{"formula": "Sr2Rh2Zn", "sg": "Immm, No. 71", "xc": "r²SCAN", "ρλ product along the least favorable axis [×10⁻¹⁶ Ω m²]": 30.7}
{"formula": "iron tetraboride (FeB4)", "sg": "Immm, No. 71", "xc": "r²SCAN", "ρλ product along the least favorable axis [×10⁻¹⁶ Ω m²]": 27.8}